Calculated properties

compound & case & theory & calculated band gap (at the transition state) [eV] \\
\hline
Mg and Ta co-doped wurtzite AlN (16.7% and 8.33% of cation sites, respectively) & ε = +3% (biaxial), (0001) film, Al$_{36}$Mg$_{8}$Ta$_{4}$N$_{48}$ SQS supercell, collective wurtzite-to-wurtzite inversion via the layered-hexagonal geometry & HSE06 on r2SCAN+rVV10 geometries & 1.7 \\